First-principles data

- H interstitial in 1:1:1 (In:Sn:Zn) amorphous In-Sn-Zn oxide, 150-atom cell, configuration 6, Fermi energy at the conduction band edge, ½H$_{2}$ reference: HSE06 (relaxed in HSE06) (remark: a learned potential made the glass; not checked against measurements) site-minimum formation energy, charge +1 -1.37 eV, formation energy at the energetically preferred site for net charge -1, taking only the hydride form for the -1 state 1.27 eV, minimum formation energy across sites in the -1 charge state (O–H configuration with two electrons trapped nearby) 0.22 eV
- interstitial H in amorphous In-W oxide (In:W = 14:1), 156-atom sample no. 4, Fermi level at the conduction band minimum, against ½H2: HSE06 (relaxed in HSE06) (remark: a learned potential made the glass; not checked against measurements) site-minimum formation energy, charge +1 -1.45 eV, formation energy at the energetically preferred site for net charge -1, taking only the hydride form for the -1 state 0.77 eV
- H interstitial in 5:1:6 (In:Ga:Zn) amorphous In-Ga-Zn oxide, 162-atom cell, configuration 2, Fermi energy at the conduction band edge, ½H$_{2}$ reference: HSE06 (remark: a learned potential made the glass; not checked against measurements; includes a lasting rearrangement of the glass) minimum formation energy across sites in the -1 charge state (O–H configuration with two electrons trapped nearby) -0.09 eV
- H at an interstitial site in amorphous In-Mg oxide (In:Mg = 5:1 at. ratio), 145-atom cell, configuration 4, Fermi energy at the conduction band edge, ½H$_{2}$ reference: DD-PBE0 (remark: a learned potential made the glass; not checked against measurements) site-minimum formation energy, charge +1 -0.85 eV, formation energy at the energetically preferred site for net charge -1, taking only the hydride form for the -1 state 0.89 eV
- interstitial H in amorphous In-Sn oxide (In:Sn = 5:1), 155-atom sample no. 6, Fermi level at the conduction band minimum, against ½H2: HSE06 (remark: a learned potential made the glass; not checked against measurements) site-minimum formation energy, charge +1 -1.75 eV, formation energy at the energetically preferred site for net charge -1, taking only the hydride form for the -1 state 1.36 eV
- H interstitial in 3:1:2 (In:Sn:Zn) amorphous In-Sn-Zn oxide, 145-atom cell, configuration 2, Fermi energy at the conduction band edge, ½H$_{2}$ reference: HISS (remark: a learned potential made the glass; not checked against measurements) site-minimum formation energy, charge +1 -1.04 eV, formation energy at the energetically preferred site for net charge -1, taking only the hydride form for the -1 state 0.55 eV, minimum formation energy across sites in the -1 charge state (O–H configuration with two electrons trapped nearby) -0.20 eV
- H at an interstitial site in amorphous Ga-Zn oxide (Ga:Zn = 5:1 at. ratio), 174-atom cell, configuration 3, Fermi energy at the conduction band edge, ½H$_{2}$ reference: HSE06 (relaxed in HSE06) (remark: a learned potential made the glass; not checked against measurements) minimum formation energy across sites in the -1 charge state (O–H configuration with two electrons trapped nearby) 0.15 eV
- interstitial H in amorphous Sn-Zn oxide (Sn:Zn = 1:1), 155-atom sample no. 3, Fermi level at the conduction band minimum, against ½H2: r²SCAN (remark: a learned potential made the glass; not checked against measurements; includes a lasting rearrangement of the glass) minimum formation energy across sites in the -1 charge state (O–H configuration with two electrons trapped nearby) -0.17 eV
- interstitial H in amorphous In2O3 (in cells of 150 atoms), 150-atom sample no. 1, Fermi level at the conduction band minimum, against ½H2: HISS (remark: a learned potential made the glass; not checked against measurements) site-minimum formation energy, charge +1 -1.48 eV, formation energy at the energetically preferred site for net charge -1, taking only the hydride form for the -1 state 0.73 eV
- H interstitial in 3:2:1 (In:Ga:Zn) amorphous In-Ga-Zn oxide, 174-atom cell, configuration 8, Fermi energy at the conduction band edge, ½H$_{2}$ reference: HSE06 (remark: a learned potential made the glass; not checked against measurements; includes a lasting rearrangement of the glass) minimum formation energy across sites in the -1 charge state (O–H configuration with two electrons trapped nearby) 0.04 eV
- H at an interstitial site in amorphous In-Sn oxide (In:Sn = 9:1 at. ratio), 153-atom cell, configuration 3, Fermi energy at the conduction band edge, ½H$_{2}$ reference: HSE06 (remark: a learned potential made the glass; not checked against measurements) site-minimum formation energy, charge +1 -1.49 eV, formation energy at the energetically preferred site for net charge -1, taking only the hydride form for the -1 state 1.24 eV
- H at an interstitial site in amorphous In-Ti oxide (In:Ti = 5:1 at. ratio), 155-atom cell, configuration 2, Fermi energy at the conduction band edge, ½H$_{2}$ reference: DD-PBE0 (remark: a learned potential made the glass; not checked against measurements) site-minimum formation energy, charge +1 -1.01 eV, formation energy at the energetically preferred site for net charge -1, taking only the hydride form for the -1 state 0.40 eV, minimum formation energy across sites in the -1 charge state (O–H configuration with two electrons trapped nearby) -0.64 eV